Simulation summary

Q: What does RPBE//rev-vdW-DF2 give for adsorbed layer of F atoms on Pt(111) (slab cell with a surface area of 1.29 nm²)?
A: The mean formation energy per adsorbate at 14.8 per nm², against F₂(g) is -1.37 eV, the mean formation energy per adsorbate at 17.1 per nm², against F₂(g) is -1.03 eV and the mean formation energy per adsorbate at 17.9 per nm², against F₂(g) is -0.92 eV.

Q: What does r2SCAN+rVV10 give for charge-compensated Er-doped HfO₂, space group Pbcn (No. 60), 6.25% cation-site doping, 1.56% of O sites vacant (zero pressure, one Hf₃₀Er₂O₆₃ SQS)?
A: The volume per cation site is 36.42 Å3.

Task: estimate the r2SCAN result for CsRh₂As₂ (space group I4/mmm).
Answer: a 4.017 Å and c 14.889 Å

Q: What does B2GP-PLYP-D3(BJ)//ωB97X-D3(BJ) give for the gas-phase dissociative ionization e⁻ + TiCpH3 → TiCpH2⁺ (rearranged) + H + 2 e⁻ (remark: not checked against measurements)?
A: The reaction threshold energy from thermochemistry at 0 K is 8.73 eV.